optB88-vdW//rev-vdW-DF2 gives MoO2Cl2* + H* → MoO2Cl* + HCl* on the Mo/N-terminated β-Mo2N(001) surface (remark: this method puts whole depositions too far uphill) a reaction energy (each species adsorbed separately) of 2.29 eV.
ωB97M-V/SMD//B3LYP-D4 with 12 explicit outer waters plus a DLPNO-CCSD(T) correction found without them predicts that the uptake of H⁺ and Cl⁻ ions by the [VO2Cl(OH)]⁻ anion in aqueous medium to form [VO2Cl2]⁻ plus H2O (remark: not checked against measurements, and ωB97M-V/SMD's mean absolute error on binding constants is 1.8 log units; a large T1 diagnostic) has a log10 of the equilibrium constant at 25 °C of -0.9.